Simulation summary

r²SCAN gives the Σ11 (113)[1-10] symmetric tilt grain boundary in L12 Al3Sc (remark: not checked against measurements) a grain boundary energy of 0.538 J/m² and an excess volume per area of 0.29 Å.